DFT results

At the CCSD(T)//ωB97X-D3(BJ) level, the process e⁻ + Si(GeH3)Cl3 → SiCl3⁻ + GeH3 (DEA, gas phase) (remark: not checked against measurements) shows a thermochemical threshold at 0 K of 0.28 eV. At the r2SCAN-D4//ωB97X-D3(BJ) level, the process e⁻ + C3F3 → CF2C⁻ + CF (DEA, gas phase) (parent molecule: trifluoropropargyl radical) (remark: not checked against measurements) shows a thermochemical threshold at 0 K of 3.29 eV. According to r2SCAN-D4//ωB97X-D3(BJ), the gas-phase dissociative electron attachment e⁻ + GaMe3(NMe3) → GaMe3⁻ + NMe3 (remark: not checked against measurements) has a thermochemical threshold at 0 K of 0.92 eV. According to CCSD(T)//ωB97X-D3(BJ), the gas-phase reaction e + IrO2H → Ir(O)H + O⁺ + 2e (remark: not checked against measurements; some of this molecule's thresholds have a large triples correction) has a thermochemical threshold at 0 K of 19.62 eV. According to r2SCAN-D4//ωB97X-D3(BJ), the gas-phase reaction e + SiCl2I → SiClI + Cl⁺ + 2e (remark: not checked against measurements) has a thermochemical threshold at 0 K of 16.20 eV. According to r2SCAN-D4//ωB97X-D3(BJ), the polar dissociation of an isolated CH2FBr molecule to CH2Br⁺ and F⁻ by electron impact (remark: not checked against measurements) has a thermochemical threshold at 0 K of 10.04 eV. At the B2GP-PLYP-D3(BJ)//ωB97X-D3(BJ) level, the gas-phase electron-impact dissociative ionization e + Ir(SiH3)(CO)3 → Ir(CO)3⁺ + SiH3 + 2e (remark: not checked against measurements) shows a thermochemical threshold at 0 K of 10.99 eV. At the B2GP-PLYP-D3(BJ)//ωB97X-D3(BJ) level, the gas-phase dissociative ionization e⁻ + Ru(CO)3(thf) → Ru(CO)2(thf) + CO⁺ + 2 e⁻ (thf: tetrahydrofuran) (remark: not checked against measurements) shows a thermochemical threshold at 0 K of 15.67 eV.